Ag3BiSe4 (space group I-42m) by HSE06 hybrid DFT (remark: doubtful: it includes the strain energy of another functional's geometry) => energy difference ΔE with respect to the Pc phase -66.92 meV atom⁻¹